DFT results

PBE0-D3(BJ)//ωB97X-D3(BJ) run on gas-phase dissociative ionization e⁻ + Mg(OH)(dmap) → Mg(dmap) + OH⁺ + 2 e⁻, dmap: 1-dimethylamino-2-propoxo (remark: not checked against measurements) finished: thermochemical threshold energy at 0 K = 17.63 eV
r²SCAN-D4//ωB97X-D3(BJ) run on gas-phase ion-pair formation e⁻ + MgCl(NEtMe) → Mg(NEtMe)⁺ (rearranged) + Cl⁻ + e⁻ (remark: not checked against measurements) finished: thermochemical threshold energy at 0 K = 7.92 eV
PBE0-D3(BJ)//ωB97X-D3(BJ) run on the gas-phase ion-pair formation e⁻ + W(CO)5(PMe3) → W(CO)5⁻ + PMe3⁺ + e⁻ (remark: not checked against measurements) finished: thermochemical threshold energy at 0 K = 7.70 eV
r²SCAN-D4//ωB97X-D3(BJ) run on gas-phase dissociative electron attachment e⁻ + IrCp(CO)(NCMe) → Ir(CO)(NCMe)⁻ (rearranged) + Cp, NCMe: acetonitrile (remark: not checked against measurements) finished: thermochemical threshold energy at 0 K = 1.37 eV